r2SCAN+rVV10 run on pristine Si0.5Ge0.5(100) with buckled dimers in a p(2×2) arrangement, surface Si atom (bonded to Si and 2 Ge, and to F of the adsorbate; 0.5 Å below the adsorbate-free surface's top heavy atom; one of 2 alike) beside reacted ClF3 (split into Cl (on Ge) and 3 × F (on Si)), surface concentration Γ = 0.82 nm⁻² (remark: one random arrangement of the alloy; other products may be lower) finished: silicon–silicon bond length = 2.35 Å, shortest Si-Ge bond distance = 2.40 Å, longest Si–Ge bond = 2.45 Å, surface–adsorbate Si–F bond length = 1.60 Å